Simulation summary

Calculations on BaTlSn4 (space group P6/mmm) with PBEsol yield a ρ(300 K) for 8 nm × 8 nm wire of 32.4 μΩ cm.
Calculations on Pd2Hg (space group Pnma, orthorhombic) with PBEsol yield a ρ(300 K) for 8 nm × 8 nm wire of 9.7 μΩ cm.
With PBEsol, we obtain for CuS (space group Amm2, orthorhombic) a ρ(300 K) for 8 nm × 8 nm wire of 35.3 μΩ cm.
With PBEsol, we obtain for CaRhIn5 (space group P4/mmm) a ρ(300 K) for 8 nm × 8 nm wire of 29.1 μΩ cm.